Calculated properties

Calculations on K3NaZn2Se4 (Cm) with BLYP yield an electron band mass of 0.23 m₀.